Simulation summary

Task: estimate the PBEsol result for Sn2ZnO3 (space group C2/m) (+3% biaxial strain in the (001) plane).
Answer: strain energy per atom 12.88 meV/atom and average in-plane stress (tensile positive) 4.081 GPa

Q: What does SevenNet-l3i5 (machine-learned potential) give for rhombohedral BePdF₆ (space group R3̄, no. 148) ((0001) in-plane biaxial strain of -1.2%)?
A: The strain energy per atom is 0.806 meV/atom and the average in-plane stress (tensile positive) is -1.046 GPa.

Q: What does PET-OMAD-S (machine-learned potential) give for zinc-blende aluminum phosphide ((001) in-plane biaxial strain of +2.25%)?
A: The strain energy per atom is 7.239 meV/atom and the average in-plane stress (tensile positive) is 2.491 GPa.

Q: What does MACE-MPA-0 (machine-learned potential) give for trigonal Al₃NPAs (space group P3m1, no. 156) (ε_biax = +2% in the (0001) plane, all other strains zero)?
A: The strain energy per atom is 8.536 meV/atom and the average in-plane stress (tensile positive) is 3.746 GPa.